Simulation summary

CH$_{2}$N(CH)CH$_{2}$CH$_{2}$N on Co/Si-terminated CoSi$_{2}$(110) was studied in rev-vdW-DF2, where its shortest C-Si distance (adsorbate C, surface Si) equals 1.90 Å, its shortest C-Co distance (adsorbate C, surface Co) equals 1.97 Å, its shortest N-Co distance (adsorbate N, surface Co) equals 2.04 Å, its shortest N-Si distance (adsorbate N, surface Si) equals 1.76 Å, its maximum C-N bond length within the adsorbate equals 1.48 Å and its C-C bond length of the adsorbed species equals 1.55 Å.